First-principles data

Formula, System, Functional, Remark, Quadrupole coupling constant C_Q of ¹¹⁵In [MHz], EFG tensor asymmetry
InGaZnO4 with an amorphous structure, "In atom (with a share of the trapped electrons; neighbours O at 2.08, 2.12 and 2.30 Å; nearest metal Zn at 2.50 Å; 2.98 Å from the defect) at an O vacancy holding one H (charge -1; as H on metal; the missing O was bonded to 1 In and 3 Zn; nearest metals Zn at 1.7 Å, Zn at 1.9 Å, Zn at 2.6 Å, In at 3.1 Å and Ga at 3.3 Å)", r2SCAN, "such values missed their lab check, which had only other elements; a learned potential made the glass; metals trap two of the electrons, and in HSE06 such forms are almost never as stable as charge +1", 367, 0.85